Simulation summary

We ran r2SCAN+rVV10 on MoOCl4 adsorbed on a full inhibitor layer of butanal (bound by butanal → C4H7O* + ½ H2; 4.0 per nm²) on bare W(110) (1.48 nm² cell) (remark: it binds more strongly between the inhibitors; the adsorbed precursor is ionized, so this holds only at about one per cell) and found that its minimum Cl(molecule)–H(inhibitor) distance is 2.72 angstrom, its height of the precursor Mo atom above the topmost heavy atom of the undisturbed layer is 1.0 angstrom and its net Bader charge of the adsorbed molecule is -0.73 e.